When Rh3P3I5F (P31m, trigonal) is calculated with HSE06+D3(BJ), the calculated band gap is 0.78 eV.

We ran DFT-HSE06 on YSc2InN (P4/mmm, tetragonal) and found that its calculated band gap is 0.00 eV.

We ran HSE06+D3(BJ) on ordered Hf0.5Ti0.5Te3 (Pm, monoclinic) and found that its calculated band gap is 0.00 eV.

In the lab, unstrained CaTa2O6 (phase not stated) shows a band gap of 4.0 eV. We ran WC on calcium metatantalate (P4/mmm, tetragonal) (using the SrTa2O6 cell parameters) and found that its calculated band gap is 2.01 eV.

We ran DFT-HSE06 on TiNbMo3Al (Amm2, orthorhombic) and found that its calculated band gap is 0.00 eV.

When Sr2GaO3H (I4mm, tetragonal) is calculated with DFT-HSE06, the calculated band gap is 4.47 eV.

When BaAgSi (P6_3/mmc, hexagonal) (using the BaCuSi cell parameters) is calculated with HSE12s+SOC, the calculated band gap is 0.00 eV.

When ordered Cd0.25Hg0.25Zn0.5S (P-42m, tetragonal) ([110]–[001] shear strain: +3.6%) is calculated with DFT-HSE06, the calculated band gap is 1.96 eV.